We ran PBEsol on Ti diffusion along the Si-terminated 3C-SiC(111)/Ir(111) coincidence interface (4:3 supercell match, relative rotation 30°, with the strain (1.9% and 1.9%) applied to SiC) (remark: the same calculation in r2SCAN missed its lab check; an idealized interface) and found that its activation energy for migration of the Ti–vacancy pair on Ir sites along [-101] is 3.03 eV and its activation energy for migration of the Ti–vacancy pair on Ir sites along [1-21] is 3.03 eV.